Computed values

Q: What does r²SCANh give for Ag1 Au1 Ga2 Se4 in #82 (+2.25% uniaxial strain along [100])?
A: The theoretical smallest direct gap is 0.753 eV.

Q: What does SevenNet-l3i5 (machine-learned potential) give for In1 S2 Sc1 in #160 (remark: without LO-TO splitting)?
A: The highest zone-center phonon is 284 cm⁻¹.

Task: estimate the HSE06 result for Na1 Sb1 Sr1 in #194 (remark: doubtful: the gap is so narrow that the bands may be inverted).
Answer: electron effective mass 0.11 electron masses

Q: What does LDA give for Cu2 I6 Te1 in #148 (remark: doubtful)?
A: The electron effective mass is 0.48 electron masses.

Task: estimate the r²SCAN+D3(BJ) result for CAl4Cl6O in R3m (at 0.5 GPa).
Answer: volume 25.2 Å³ per atom

Task: estimate the r²SCAN+D3(BJ) result for As1 Ni1 Zr1 in #63.
Answer: density of states within about 0.2 eV of the Fermi level 0.720 states/eV per atom

Q: What does r2SCAN give for Au3 Cu3 P2 S8 in #1 (remark: doubtful)?
A: The hole mass (harmonic mean over directions) is 1.202 m_e.

Q: What does HSEsol give for RbK5P2 in P3m1?
A: The theoretical band gap is 0.77 eV.